{"formula": "single-layer GeSe with the SnS-type structure", "case": "with +2% strain applied biaxially, polarization flipped uniformly at constant lattice parameters", "xc": "DFT-r2SCAN", "remark": "not checked against measurements", "polarization switching barrier [meV per 4-atom cell]": 544.08}
{"formula": "single layer of SnS-type SnS", "case": "at +4% strain along the armchair axis with the other axis held, uniform polarization reversal at fixed lattice", "xc": "DFT-PBEsol", "remark": "not checked against measurements", "polarization switching barrier [meV per 4-atom cell]": 29.89}